According to HSE06, neutral Ge on the C site (next to 4 Si) in ordered Ge0.5Si0.5C (space group P3m1, trigonal) (32-atom cell) has a calculated widest gap near the Fermi level of 1.012 eV and a calculated gap between filled and empty levels of 1.012 eV.
At the PBE level, a substitutional Ga impurity at the Si site in hexagonal WSi2 (space group P6_222, hexagonal) (1 in 18) shows a substitution energy of 0.16 eV.